compound & symmetry & case & functional & remark & ν at 50% cumulative κ_L [THz] & phonon mean free path at 50% cumulative thermal conductivity [nm] \\
\hline
aluminium nitride (AlN) & - & Ir_Al defect, defect charge +2, conc. 1E20 cm-3, temp. 300 K, relaxation-time approx., w/o free-carrier scattering & HSE06 (partly with r²SCAN force constants) + T-matrix and Boltzmann transport & the same calculation in r2SCAN missed its lab check on dopants that give free carriers; the defect's scattering is probably a little low; from a small supercell, whose images affect the defect strongly & 6.7 & 47 \\
wurtzite GaN & P63mc & Y on Ga's site, neutral, 1e20 defects/cm³, 300 K, relaxation-time approximation & r²SCAN + T-matrix and Boltzmann transport & this method missed its lab check & 2.6 & 220 \\
3C-carborundum & F-43m, #216 & Gd_Si defect, defect charge -1, conc. 1E20 cm-3, temp. 300 K, relaxation-time approx., w/o free-carrier scattering & r²SCAN + T-matrix and Boltzmann transport & this method missed its lab check on dopants that give free carriers; the defect's scattering is probably a little low & 5.6 & 100 \\
diamond-cubic Ge & Fd-3m & N on Ge's site, charge -1, no free-carrier scattering, 1e20 defects/cm³, 300 K, relaxation-time approximation & HSE06 (partly with r²SCAN force constants) + T-matrix and Boltzmann transport & the same calculation in r2SCAN missed its lab check on dopants that give free carriers; from a small supercell, whose images affect the defect strongly; the force constants are rough & 1.1 & 610 \\
IGZO (ZnInGaO₄) & R3m, #160 & Fe_Zn defect, 300 K, relaxation time approx., ordered approximant, 1e20 defects/cc, each with charge +1 and 5 unpaired e⁻, excl. free-carrier scattering & PBEsol (partly with r²SCAN force constants) + T-matrix and Boltzmann transport & the same calculation in r2SCAN missed its lab check on dopants that give free carriers; the defect's scattering is probably a little low; leaves out scattering by the defect's spin or reorientation; the real, disordered material conducts heat much less well & 1.6 & 200 \\
MgO & Fm-3m & Ge on Mg's site, neutral, 1e20 defects/cm³, 300 K, relaxation-time approximation & HSE06 (partly with r²SCAN force constants) + T-matrix and Boltzmann transport & the same calculation in r2SCAN missed its lab check & 6.1 & 30 \\
β-trisilicon tetranitride & P6₃/m, #176 & Ta_Si defect, defect charge +1, conc. 1E20 cm-3, temp. 300 K, relaxation-time approx., w/o free-carrier scattering & HSE06 (partly with r²SCAN force constants) + T-matrix and Boltzmann transport & the same calculation in r2SCAN missed its lab check on dopants that give free carriers; the defect's scattering is probably a little low; this method makes the pure crystal's conductivity far too high & 6.1 & 37 \\
gallium(III) arsenide (GaAs) & - & Sb_Ga defect, defect charge +2, conc. 1E20 cm-3, temp. 300 K, relaxation-time approx., w/o free-carrier scattering & r²SCAN + T-matrix and Boltzmann transport & this method missed its lab check on dopants that give free carriers; the defect's scattering is probably a little low; the change in the bonds probably reaches beyond the atoms calculated & 1.6 & 210 \\
aluminium arsenide (AlAs) & - & Ga_Al defect, defect charge q = 0, n_def = 1 × 10^20 cm^-3, T = 300 K, RTA solution & HSE06 (partly with r²SCAN force constants) + T-matrix and Boltzmann transport & the same calculation in r2SCAN missed its lab check & 2.0 & 240 \\
zinc blende GeSi & F-43m, #216 & Sn_Si defect, BTE-RTA at 300 K, ordered configuration, neutral defect density 1 × 10^20 cm^-3 & PBEsol (partly with r²SCAN force constants) + T-matrix and Boltzmann transport & the same calculation in r2SCAN missed its lab check; the real, disordered material conducts heat much less well & 1.4 & 510 \\
zinc-blende AlP & F-43m & Na on Al's site, charge -2, no free-carrier scattering, 1e20 defects/cm³, 300 K, relaxation-time approximation & HSE06 (partly with r²SCAN force constants) + T-matrix and Boltzmann transport & the same calculation in r2SCAN missed its lab check on dopants that give free carriers; the defect's scattering is probably a little low & 2.3 & 140 \\
zinc-blende InAs & F-43m & Sn on As's site, charge -1, no free-carrier scattering, 1e20 defects/cm³, 300 K, relaxation-time approximation & PBEsol (partly with r²SCAN force constants) + T-matrix and Boltzmann transport & the same calculation in r2SCAN missed its lab check on dopants that give free carriers; the defect's scattering is probably a little low; the host's gap nearly or wholly closes in this functional & 0.92 & 320 \\
bixbyite indium sesquioxide & Ia-3, #206 & oxygen vacancies, defect charge q = 0, n_def = 1 × 10^20 cm^-3, T = 300 K, RTA solution & r²SCAN + T-matrix and Boltzmann transport & this method missed its lab check; a lower structure may have been missed; this charge state may not be the stable one & 1.2 & 170 \\
c-boron monophosphide & - & Ta_B defect, RTA at 300 K, 1×10²⁰ cm⁻³ defects in the +2 charge state, Ta displaced from the lattice site on relaxation, without phonon–carrier scattering & HSE06 (partly with r²SCAN force constants) + T-matrix and Boltzmann transport & the same calculation in r2SCAN missed its lab check on dopants that give free carriers; from a small supercell, whose images affect the defect strongly & 5.9 & 61 \\
tetragonal rutile stannic oxide & - & As_Sn defect, defect charge +1, conc. 1E20 cm-3, temp. 300 K, relaxation-time approx., w/o free-carrier scattering & PBEsol (partly with r²SCAN force constants) + T-matrix and Boltzmann transport & the same calculation in r2SCAN missed its lab check on dopants that give free carriers; the defect's scattering is probably a little low & 2.7 & 69 \\
wurtzite BeO & P63mc & P on O's site, neutral, 1 unpaired electron, 1e20 defects/cm³, 300 K, relaxation-time approximation & PBEsol (partly with r²SCAN force constants) + T-matrix and Boltzmann transport & the same calculation in r2SCAN missed its lab check; leaves out scattering by the defect's spin or reorientation; the change in the bonds probably reaches beyond the atoms calculated; from a small supercell, whose images affect the defect strongly; rough, as an atom is too loosely held to be harmonic & 10 & 32 \\
corundum (aluminium oxide) & - & C_O defect, defect charge -2, conc. 1E20 cm-3, temp. 300 K, relaxation-time approx., w/o free-carrier scattering & PBEsol (partly with r²SCAN force constants) + T-matrix and Boltzmann transport & the same calculation in r2SCAN missed its lab check on dopants that give free carriers; the defect's scattering is probably a little low; the change in the bonds probably reaches beyond the atoms calculated & 4.3 & 58 \\
aluminium antimonide (AlSb) & - & In_Al defect, defect charge q = 0, n_def = 1 × 10^20 cm^-3, T = 300 K, RTA solution & PBEsol (partly with r²SCAN force constants) + T-matrix and Boltzmann transport & the same calculation in r2SCAN missed its lab check & 1.1 & 240 \\
monoclinic hafnium dioxide & - & Al_Hf defect, defect charge +1, conc. 1E20 cm-3, temp. 300 K, relaxation-time approx., w/o free-carrier scattering & PBEsol (partly with r²SCAN force constants) + T-matrix and Boltzmann transport & the same calculation in r2SCAN missed its lab check on dopants that give free carriers; the defect's scattering is probably a little low; the host's anharmonic force constants fit less well than usual; rough, as a distortion around the defect is nearly unstable & 2.3 & 21 \\
indium(III) phosphide (InP) & - & Si_In defect, defect charge +1, conc. 1E20 cm-3, temp. 300 K, relaxation-time approx., w/o free-carrier scattering & PBEsol (partly with r²SCAN force constants) + T-matrix and Boltzmann transport & the same calculation in r2SCAN missed its lab check on dopants that give free carriers; the defect's scattering is probably a little low & 1.2 & 490 \\
beta-Ga2O3 & C2/m & Ca on Ga's site, octahedral Ga site, charge -1, no free-carrier scattering, 1e20 defects/cm³, 300 K, relaxation-time approximation & r²SCAN + T-matrix and Boltzmann transport & this method missed its lab check on dopants that give free carriers; the defect's scattering is probably a little low & 2.1 & 81 \\
c-boron nitride & - & As_B defect, defect charge q = 0, n_def = 1 × 10^20 cm^-3, T = 300 K, RTA solution & PBEsol (partly with r²SCAN force constants) + T-matrix and Boltzmann transport & the same calculation in r2SCAN missed its lab check; from a small supercell, whose images affect the defect strongly & 7.0 & 88 \\
baddeleyite (zirconium oxide) & - & In_Zr defect, defect charge -1, conc. 1E20 cm-3, temp. 300 K, relaxation-time approx., w/o free-carrier scattering & r²SCAN + T-matrix and Boltzmann transport & this method missed its lab check on dopants that give free carriers; the defect's scattering is probably a little low; the host's anharmonic force constants fit less well than usual & 2.8 & 26 \\
diamond cubic Si & Fd-3m & In on Si's site, charge -1, no free-carrier scattering, 1e20 defects/cm³, 300 K, relaxation-time approximation & HSE06 (partly with r²SCAN force constants) + T-matrix and Boltzmann transport & the same calculation in r2SCAN missed its lab check on dopants that give free carriers & 1.5 & 760 \\